Calculated properties

[the learned potential PET-MAD] Sr3Pd2As2 (Immm): MLIP energy of the lowest competing structure found relative to the crystal (both relaxed with the same MLIP) = -11 meV per atom